Formula & Symmetry & Method & Remark & Result \\
\hline
CdSTe$_2$Zn$_2$ & I$\bar{4}$m2 & Stillinger-Weber (force field) & - & Hill-averaged shear modulus G$_H$ 24.57 GPa; Young's modulus (Voigt–Reuss–Hill average) 65.22 GPa; second-order elastic constant C$_{11}$ 94.12 GPa; second-order elastic constant C$_{12}$ 42.90 GPa; second-order elastic constant C$_{13}$ 51.50 GPa; second-order elastic constant C$_{33}$ 86.33 GPa \\
As$_4$BeMgSn$_2$ & I$\bar{4}$ & MACE-MPA-0 (machine-learned potential) & - & Hill-averaged shear modulus G$_H$ 23.53 GPa; Young's modulus (Voigt–Reuss–Hill average) 62.31 GPa; second-order elastic constant C$_{11}$ 75.76 GPa; second-order elastic constant C$_{12}$ 48.12 GPa; second-order elastic constant C$_{13}$ 50.11 GPa; second-order elastic constant C$_{33}$ 84.12 GPa \\
Al$_5$Co$_5$Ga & Imm2 & MACE-MPA-0 (machine-learned potential) & - & Hill-averaged shear modulus G$_H$ 96.26 GPa; Young's modulus (Voigt–Reuss–Hill average) 241.5 GPa; highest zone-center phonon frequency of the computed cell 360.4 1/cm; energy of mixing ΔE$_{mix}$ (reference states: Co$_5$Ga$_6$ and Co$_5$Al$_6$, both in space group Immm) -5.803 meV atom⁻¹; Poisson's ratio (Voigt–Reuss–Hill average) 0.254; longitudinal sound velocity v$_l$ (polycrystalline) 6.945 km/s \\
Au$_2$NiZn & P4mm & PET-OMat-S (machine-learned potential) & - & Hill-averaged shear modulus G$_H$ 23.42 GPa; Young's modulus (Voigt–Reuss–Hill average) 66.41 GPa; second-order elastic constant C$_{11}$ 153.5 GPa; second-order elastic constant C$_{12}$ 121.0 GPa; second-order elastic constant C$_{13}$ 130.9 GPa; second-order elastic constant C$_{33}$ 139.0 GPa \\
Hf$_3$S$_2$Se$_6$Ti & C2 & PET-OMAD-S+D3(BJ) (machine-learned potential) & - & Hill-averaged shear modulus G$_H$ 33.70 GPa; Young's modulus (Voigt–Reuss–Hill average) 80.99 GPa; Poisson's ratio (Voigt–Reuss–Hill average) 0.201 \\
CrN$_5$Ti$_2$Zr$_2$ & I4mm & PET-OMat-S (machine-learned potential) & not the ground state & Hill-averaged shear modulus G$_H$ 127.6 GPa; Young's modulus (Voigt–Reuss–Hill average) 322.8 GPa; second-order elastic constant C$_{11}$ 407.6 GPa; second-order elastic constant C$_{12}$ 160.8 GPa; second-order elastic constant C$_{13}$ 118.8 GPa; second-order elastic constant C$_{33}$ 442.4 GPa \\
shandite-type Pd$_3$S$_2$Tl$_2$ & - & PET-OMAD-S (machine-learned potential) & - & Hill-averaged shear modulus G$_H$ 21.71 GPa; Young's modulus (Voigt–Reuss–Hill average) 58.53 GPa; second-order elastic constant C$_{11}$ 92.70 GPa; second-order elastic constant C$_{12}$ 58.49 GPa; second-order elastic constant C$_{13}$ 43.78 GPa; second-order elastic constant C$_{33}$ 100.2 GPa \\
RuTi$_2$W & P4/mmm & MACE-MPA-0 (machine-learned potential) & - & Hill-averaged shear modulus G$_H$ 75.91 GPa; Young's modulus (Voigt–Reuss–Hill average) 199.6 GPa; second-order elastic constant C$_{11}$ 307.6 GPa; second-order elastic constant C$_{12}$ 122.4 GPa; second-order elastic constant C$_{13}$ 112.1 GPa; second-order elastic constant C$_{33}$ 308.2 GPa \\
Au$_5$La$_4$Y & P4/mmm & SevenNet-0 (machine-learned potential) & - & Hill-averaged shear modulus G$_H$ 10.96 GPa; Young's modulus (Voigt–Reuss–Hill average) 31.22 GPa; second-order elastic constant C$_{11}$ 81.80 GPa; second-order elastic constant C$_{12}$ 59.59 GPa; second-order elastic constant C$_{13}$ 61.38 GPa; second-order elastic constant C$_{33}$ 87.97 GPa \\
Ag3AsO4 & R3c & MACE-MPA-0 (machine-learned potential) & - & Hill-averaged shear modulus G$_H$ 11.34 GPa; Young's modulus (Voigt–Reuss–Hill average) 31.85 GPa; second-order elastic constant C$_{11}$ 66.10 GPa; second-order elastic constant C$_{12}$ 44.98 GPa; second-order elastic constant C$_{13}$ 51.20 GPa; second-order elastic constant C$_{33}$ 77.97 GPa \\
Ba2CdAsBi & Cmc21 & PET-MAD-S 1.6+D3(BJ) (machine-learned potential) & - & Hill-averaged shear modulus G$_H$ 20.53 GPa; Young's modulus (Voigt–Reuss–Hill average) 51.35 GPa; Poisson's ratio (Voigt–Reuss–Hill average) 0.251; longitudinal sound velocity v$_l$ (polycrystalline) 3.133 km/s; shear sound speed (polycrystalline) 1.806 km/s; elastic Debye temperature θ$_D$ 181.8 K \\
VMo4GeSi2 & I4/mcm & PET-OMat-S (machine-learned potential) & - & Hill-averaged shear modulus G$_H$ 109.7 GPa; Young's modulus (Voigt–Reuss–Hill average) 281.9 GPa; second-order elastic constant C$_{11}$ 389.4 GPa; second-order elastic constant C$_{12}$ 157.0 GPa; second-order elastic constant C$_{13}$ 137.1 GPa; second-order elastic constant C$_{33}$ 335.6 GPa \\